Simulation summary

- GaSiY3 (space group Cmmm): r²SCAN unscreened plasma energy of free electrons 1.70 eV, least unscreened plasma energy over polarisations 1.48 eV, lowest plasmon 13.77 eV, plasmonic quality −ε1/ε2 at 633 nm 0.28, sunlight absorbed by an opaque piece 47 %, daylight through a 10 nm film 35 %
- C2SbZr4 (space group Cmcm): r²SCAN electrons per atom (filled shells, Zr 4d) 3.0, band centre from the Fermi level (filled shells, Zr 4d) -2.53 eV, electrons per atom (filled shells, C 2p) 3.3, band centre from the Fermi level (filled shells, C 2p) -3.02 eV, electrons per atom (filled shells, Sb 5s) 1.5, band centre from the Fermi level (filled shells, Sb 5s) -10.39 eV
- Ra2PoO4 (space group I4/mmm): r2SCAN shifted to the HSE06 gap refractive index at long wavelengths 2.55, electronic permittivity 6.50, refractive index at 589 nm 2.31, birefringence at long wavelengths 0.432, birefringence at 589 nm 0.041, onset of direct absorption at 1 per μm 0.95 eV
- CoGaLa5 (space group C2/c): r²SCAN electrons per atom (filled shells, Ga 4s) 1.2, band centre from the Fermi level (filled shells, Ga 4s) -5.81 eV, electrons per atom (filled shells, Ga 4p) 2.1, band centre from the Fermi level (filled shells, Ga 4p) -1.30 eV